Simulation summary

With RPBE, we obtain for Mg substituting for Ni at the (110) twin boundary in MnP-type NiSi (one solute atom per 0.68 nm²) (remark: not checked against measurements) a ΔE_seg for the lowest-energy segregation site, bulk NiSi substitutional reference (negative = attractive) of -0.77 eV.